DFT (PBEsol) predicts that Nb<sub>4</sub>B<sub>7</sub>C [#187] (remark: doubtful: the cell and its end members may not have kept one structure) has a NbB<sub>2</sub>–NbC<sub>2</sub> mixing energy (P63/mmc endmembers as reference) of -10.38 meV per atom.